PBEsol predicts that LaYTa2O8 (Cm) has a CBM effective mass of 1.30 m_e.